Computed values

Calculations on Ge2 Pb1 S1 Se2 [Imm2] (under 6 GPa) with DFT-LDA yield a theoretical energy band gap of 0.0 eV.

With r2SCAN meta-GGA, we obtain for Fe1 Hf2 Si1 [Cmcm] an atomic volume of 16 Å³ per atom.

Calculations on Ca1 I6 Rb1 Sb1 [P312] with PET-MAD-S 1.6 (machine-learned potential) yield a heat of formation of -1.3 eV/atom.

Calculations on Cu1 Mn1 Zr2 [Immm] with MACE-MPA-0 (machine-learned potential) yield a polycrystalline transverse sound velocity of 2.402 km/s and a θ_D^el of 310.9 K.

Calculations on Ge6 Hf1 Pt6 [P6/mmm] with GGA-PBEsol yield an atomic volume of 16 Å³ per atom.

Calculations on Co6 Ge3 Si1 [Cm] (ε = -3.6% along [001], all other strain components zero) with r2SCAN meta-GGA (remark: doubtful: the average over energy may be far from the value at the Fermi level itself, and can even change the other way) yield an average DOS within approximately ±0.2 eV of the Fermi level of 0.370 states/eV per atom.

With r2SCAN meta-GGA, we obtain for Ge1 Nb4 Pd4 Si3 [Pm] (uniaxial strain ∥ [010]: -3.6%) an average DOS within approximately ±0.4 eV of the Fermi level of 0.518 states/eV per atom, an E_strained − E_unstrained of 8.397 meV/atom and a uniaxial stress (tension positive) of -4.669 GPa.

Calculations on Al3 Cu2 [P-3m1] (uniaxial strain ∥ [1-100]: +2.4%) with HSE12 yield a theoretical energy band gap of 0.0 eV.

Calculations on Co2 Rh1 Ta1 [P4/mmm] with PET-OMat-S (machine-learned potential) yield a shear modulus (VRH average) of 134.3 GPa, a Young's modulus (Voigt–Reuss–Hill average) of 339.4 GPa, an elastic stiffness coefficient c11 of 366.4 GPa, an elastic stiffness coefficient c12 of 196.5 GPa, an elastic stiffness coefficient c13 of 171.6 GPa and an elastic stiffness coefficient c33 of 344.5 GPa.

Calculations on boron subarsenide (B6As) with optB88-vdW yield an atomic volume of 9 Å³ per atom.

Calculations on Lu2GeSe [R-3m] with PET-OMat-S (machine-learned potential) (remark: without LO-TO splitting) yield a highest-frequency Γ mode without LO–TO splitting of 195 cm-1.

Calculations on Pb3 S3 Sn2 Te2 [R3m] with r2SCAN meta-GGA (remark: doubtful) yield a harmonic average of the effective mass of holes over crystal directions of 0.091 m₀.

Calculations on C8H18N2Te4 [C2/m] (under 0.5 GPa) with rev-vdW-DF2 yield a m_e* of 1.45 m₀.

With GGA-PBEsol, we obtain for HgSnAs2 [Pmn21] an atomic volume of 29 Å³ per atom.

With HSEsol, we obtain for Mg3Ga2O6 [R3m] a theoretical energy band gap of 4.3 eV.

With PET-OMAD-S (machine-learned potential), we obtain for Ba2LuWO6 [Fm-3m] a lowest q = 0 optical phonon frequency ν_opt (minus sign if imaginary) of -39.08 cm-1.

With BEEF-vdW, we obtain for Al4 Ge2 La2 Rh1 [I4/mmm] (remark: doubtful: it includes the strain energy of another functional's geometry) a heat of formation of -0.7 eV/atom.

Calculations on La2 Ni2 O7 [Fd-3m] with HSE06 hybrid DFT yield a theoretical lowest direct bandgap of 1.397 eV, a shear modulus (VRH average) of 89.68 GPa, a Young's modulus (Voigt–Reuss–Hill average) of 231.4 GPa, an elastic stiffness coefficient c11 of 275.1 GPa, an elastic stiffness coefficient c12 of 138.1 GPa and an elastic stiffness coefficient c44 of 107.4 GPa.

Calculations on Cd1 Hg1 S2 [P21/m] with rev-vdW-DF2 yield an atomic volume of 25 Å³ per atom.

With GW (G0W0 from HSE06), we obtain for O7 Sr1 Ti3 [P21/m] a theoretical energy band gap of 4.7 eV.

Calculations on Co2 Fe3 Pd2 [I4mm] with PET-OMat-S (machine-learned potential) (remark: doubtful: it relaxed to a cell whose proportions differ from the given one's by over 8%) yield a shear modulus (VRH average) of 48.37 GPa, a Young's modulus (Voigt–Reuss–Hill average) of 132.8 GPa, a ν_VRH of 0.373, a polycrystalline P-wave velocity of 5.077 km/s, a polycrystalline transverse sound velocity of 2.288 km/s and a θ_D^el of 328.5 K.

With PET-OMat-S (machine-learned potential), we obtain for C3 Ge1 Si2 [Cm] an energy measured from that of the Cm ordering with an unlike-pair fraction of 50% of 12.38 meV/atom.

With HSE06 hybrid DFT, we obtain for Cl3 Cs1 I1 In2 Tl1 [Pm] a theoretical lowest direct bandgap of 2.986 eV.

With GGA-PBEsol, we obtain for Co3 Fe2 Mn1 Ni2 [P-4m2] (remark: not the ground state) an average DOS within approximately ±0.2 eV of the Fermi level of 1.131 states/eV per atom, a spin polarization ratio near the Fermi energy of -2.04 %, a largest single-site spin moment (m_max) of 2.217 Bohr magnetons, a magnetocrystalline anisotropy per atom (positive favours an easy axis over an easy plane) of 0.015 meV/atom, a uniaxial magnetocrystalline anisotropy constant K_u (positive for easy axis) of 0.230 MJ/m³ and a μ_orb of the most magnetic element of 0.047 Bohr magnetons.